Computed values

formula  space group  system  functional  remark  result
reaction Rh(cod)(Cp)* → Rh(cyclo[CCH2CH2CHCHCH2CH2CH])(Cp)* + H* on Rh(211) precovered with 7.9 NH per nm²  -  1.78 nm² cell, cod: 1,5-cyclooctadiene  rev-vdW-DF2  -  C-H distance in the transition state (breaking bond) 1.78 Å; magnitude of the transition state's imaginary frequency (rigid slab) 785 cm-1; net Bader charge on the adsorbate in the transition state -0.11 e; zero-point correction to the forward barrier -0.15 eV
the gas-phase dissociative ionization e⁻ + MnCp(CO)(CNMe) → Mn(CO)(CNMe) + Cp⁺ + 2 e⁻  -  CNMe: methyl isocyanide  PBE0-D3(BJ)//ωB97X-D3(BJ)  not checked against measurements; a ground state's spin is unsure  thermochemical threshold energy at 0 K 11.58 eV
Ru(Me-amd)2(CO)2 adsorbed on Ru(0001) precovered with 3.8 NH per nm²  -  1.59 nm² cell, Me-amd: N,N'-dimethylacetamidinate  r²SCAN+rVV10//rev-vdW-DF2  the same calculation in rev-vdW-DF2 missed its lab check on clean surfaces  adsorption energy (negative if bound) -4.46 eV; change in adsorption energy from the clean surface (positive if weaker) 1.07 eV
hafnon (HfSiO<sub>4</sub>)  -  N–N complex (N<sub>O</sub>–N<sub>O</sub>), charge -1, spin 1/2, about C1 symmetry, nucleus: Hf with 2 N at 2.03 to 2.24 Å and 6 O at 2.15 to 2.36 Å, 2.24 Å from the atom with the most spin  PBEsol on HSE06 geometries  this charge is never the stable one  net spin on the atom (in its Voronoi cell) -0.014 electrons
splitting of CHCHCCHCO* into co-products CHCHCCH* and CO* on the (100) face of iridium  -  -  optB88-vdW//rev-vdW-DF2  not checked against measurements  reaction energy (each species adsorbed separately) -1.00 eV
Ti2N  P42/mnm  Cl trapped at a vacancy of Ti, Cl next to 5 Ti and 4 N  DFT (r2SCAN)  -  vibrational energy ħω of Cl in the fixed host (lowest of three modes) 28 meV; vibrational energy ħω of Cl in the fixed host (middle of three modes) 36 meV; vibrational energy ħω of Cl in the fixed host (highest of three modes) 43 meV
amorphous Ga-Zn-O with Ga:Zn = 1:1  -  Zn atom (bonded to 4 O; 2.49 Å from the defect) (the higher in coupling of 2 such) at interstitial H (charge +1; as a hydroxyl; nearest metals Zn at 2.4 Å, Zn at 2.5 Å, Zn at 2.5 Å, Ga at 3.0 Å and Zn at 3.0 Å)  LAK on r²SCAN geometries  such values missed their lab check; a learned potential made the glass  quadrupole coupling C_Q of ⁶⁷Zn 11.5 MHz
In<sub>2</sub>O<sub>3</sub> in the amorphous phase  -  In atom (bonded to 6 O; 2.26 Å from the defect) at an O vacancy (charge +2; the missing O was bonded to 3 In; nearest metals In at 2.2 Å, In at 2.3 Å, In at 2.4 Å, In at 3.1 Å and In at 3.2 Å)  DFT (r2SCAN)  not checked against measurements; a learned potential made the glass; without the cell's charged background, about 0.2 eV higher per unit of positive charge; with the core hole its sign may differ  initial-state In 1s binding-energy shift (relative to its element's mean in the defect-free film) 0.22 eV; initial-state In 1s binding-energy shift (relative to the same atom without the defect) -0.02 eV
bare Pd(111)  -  ordered monolayer of the thiol C12H26S (R-SH → RS* + ½ H2, R = dodecyl), 5.09 molecules per nm², 1 per cell  rev-vdW-DF2  this kind of calculation missed its lab check; r2SCAN+rVV10's magnetism here may be an artefact; such tilts were far too large  tilt of the tails from the surface normal 29 degrees
beta-Ga<sub>2</sub>O<sub>3</sub>  C2/m  Be–Al complex (Be<sub>Ga</sub>–Al<sub>Ga</sub>), charge +1, spin 1, on the Ga site with 4 O at a mean 1.84 Å and the Ga site with 6 O at a mean 2.00 Å, about C1 symmetry, nucleus: Ga with 4 O at 1.81 to 1.93 Å, 3.37 Å from the atom with the most spin  hybrid DFT (HSE06)  the sign means little, as η is near 1  quadrupole coupling eQVzz/h of ⁶⁹Ga 31.2 MHz; field-gradient asymmetry η 0.90
rupture of the Ge–O linkage of GeF<sub>3</sub>–OSi(OH)<sub>3</sub> (a molecular model of germanium silicate) on reaction with HCl in water  -  1 M pre-complexed etchant, +3 explicit H2O, associative route  LC-ωPBE-D3(BJ)/SMD//B3LYP-D4  this method missed its lab check  Gibbs energy of the fifth transition state relative to the separated reactants (Ge-O breaks, 25 °C) -7.2 kJ/mol; Gibbs energy of the product complex relative to the separated reactants (25 °C) -38.5 kJ/mol
zincblende ZnSe  F-43m  P-for-Se substitution, most stable configuration of each charge state  hybrid DFT (HSE06)  not checked against measurements  relaxation volume (charge -1, Fermi level at the valence band top) -4.9 Å³; relaxation volume (charge -1, Fermi level at the conduction band bottom) -16.4 Å³; slope of the formation energy with tensile biaxial strain in the (001) plane (charge -1, Fermi level at the valence band top) 16 meV/%; slope of the formation energy with tensile strain under uniaxial stress along [110] (charge -1, Fermi level at the valence band top) 8 meV/%
InAl3As4  P-43m  interstitial Ta, an ordered alloy  DD-RSH-CAM  a lower state may be missing; spin-orbit coupling matters here, and is left out; less sure for a partly filled d or f shell; this method missed its lab check  transition level above valence band (+2/+1) 1.19 eV; transition level below conduction band (+2/+1) 1.06 eV; transition level above valence band (+1/0) 1.62 eV; transition level below conduction band (+1/0) 0.63 eV; transition level above valence band (0/-1) 2.09 eV; transition level below conduction band (0/-1) 0.17 eV
4H-SiC  -  Ag-for-Si substitution, 4H phase, 1×10²⁰ defects/cm³ on Si h sites, -1 charge state, spin moment 2 μ<sub>B</sub> each, excluding scattering by free carriers  r²SCAN + T-matrix and Boltzmann transport  this method missed its lab check on dopants that give free carriers; the defect's scattering is probably a little low; leaves out scattering by the defect's spin or reorientation; may not be converged in the phonon mesh; rough, as its electronic state depends on the k-points; the force constants are rough; sensitive to a small gap between the defect's levels  lattice thermal conductivity at 300 K (perpendicular to c) 113 W/(m K); lattice thermal conductivity at 300 K (along c) 104 W/(m K)
amorphous In-Ga-Zn oxide (In:Ga:Zn = 1:1:2)  -  O atom (bonded to 1 Ga and 2 Zn; to 1 In, 1 Ga and 2 Zn without the defect; 2.80 Å from the defect) at an O vacancy (charge 0; the missing O was bonded to 1 In and 2 Zn; nearest metals Zn at 1.9 Å, Zn at 2.0 Å, Ga at 2.7 Å, In at 2.7 Å and Zn at 3.5 Å)  DFT (r2SCAN)  such values missed their lab check; a learned potential made the glass  quadrupole coupling C_Q of ¹⁷O 3.80 MHz; field-gradient asymmetry η 0.66
gas-phase abstraction Rh(EtCp)(CO)2 + Cl → Rh(cyclo[C(CHCH3)CHCHCHCH])(CO)2 + HCl  -  -  ωB97M-V//ωB97X-D3(BJ)  this method missed its lab check on transition metals' reaction enthalpies  reaction enthalpy at 298 K -61.8 kJ/mol; Gibbs energy of reaction at 100 °C and 1 bar -73.5 kJ/mol; Gibbs energy of reaction at 200 °C and 1 bar -76.7 kJ/mol; Gibbs energy of reaction at 300 °C and 1 bar -79.9 kJ/mol; Gibbs energy of reaction at 400 °C and 1 bar -83.1 kJ/mol
F/Si(100)-(2×1) (1 ML, one F per dimer atom)  -  O atom (in C5H2F6O2; bonded to H and C; donating an H bond to O) of reacted hexafluoroacetylacetone (enol) (inserted into a surface Si-Si bond), adsorbed at an areal density of 0.85/nm²  HSE06 ΔSCF on r²SCAN+rVV10 geometries  its lab check passed, but had no case like this; other products may be lower  core-level O 1s binding energy (from the vacuum level of the adsorbate-free surface, calibrated to one measured line) 539.25 eV
ZrN(100) slab, initially bare, with O surface coverage of 2.4 atoms per square nanometre  -  simulation cell with a 0.84 nm² cross-section parallel to the surface  r²SCAN+rVV10  a rebuilt layer, which a real surface needn't reach; from a provisional projection  mean O-Zr ICOHP (added O bonded to 2 Zr) -6.19 eV; mean O-Zr bond order ICOBI (added O bonded to 2 Zr) 0.93
monoclinic ZrO2  P21/c  Cd on Zr's site, net spin 1 μB at charge -1 and 0 μB at charge -2  hybrid DFT (HSE06)  one charge is never the lowest (negative U); such values missed their lab check  emission width at 0 K (electron capture at charge -1) 0.61 eV
wurtzite Zn0.67Mg0.33O with uncompensated vacancies on 4.17% of the O sites  -  stress-free, one quasi-random Zn32Mg16O46 cell, uniform polarization reversal through the layered hexagonal structure  HSE06 on r²SCAN+rVV10 geometries  not checked against measurements  switching barrier 75.3 meV per formula unit
SiCl<sub>4</sub> on the Si-terminated tetragonal WSi<sub>2</sub>(112) surface at an initial O coverage of 12.1 atoms/nm²  -  1.24 nm² of surface per periodic cell  r²SCAN+rVV10//rev-vdW-DF2  the same calculation in rev-vdW-DF2 missed its lab check on clean surfaces; the surface itself rearranges; may include a further rebuilding of the surface  adsorption energy (negative if bound) -0.53 eV; change in adsorption energy from the clean surface (positive if weaker) -0.11 eV
reactant complex for gas-phase oxidative addition of H<sub>2</sub>S to Ru(CO)<sub>3</sub> to give RuH(SH)(CO)<sub>3</sub>  -  singlet state  ωB97M-V//ωB97X-D3(BJ)  not checked against measurements  enthalpy at 298 K relative to the separated reactants -110.7 kJ/mol
CH3NC(CH3)N adsorbed on Al-terminated NiAl(100)  -  -  RPBE//rev-vdW-DF2  the same calculation in rev-vdW-DF2 missed its lab check  formation energy (against CH4(g), NH3(g) and H2(g)) 2.48 eV
H_i near the a-Al<sub>2</sub>O<sub>3</sub>/a-SiO<sub>2</sub> interface  -  site in a-Al<sub>2</sub>O<sub>3</sub> at 2.6 Å from interface no. 1, bound to 1 O in the +1 state and to 2 Al in the -1 state  HISS  one site in one model; includes a wider rearrangement of the stack; the H stays a proton, with its electrons on the stack's own atoms; its depth differs with its charge; the same calculation in HSE06 missed its lab check  effective correlation energy U (charge 0) -2.56 eV